Simulation summary

GeKRbSe3 [P-1] by HSE06 -> calculated band gap 2.5 eV
AsC2Nb3 [P6_3/mmc] by r²SCAN -> density of states at the Fermi level 0.63 per eV per atom
Co2Hf3Rh [P4/mmm] by r²SCAN -> density of states at the Fermi level 0.52 per eV per atom
La6Mg2CoRu [Fm-3m] by r²SCAN -> magnetic moment per atom 0.0 μB per atom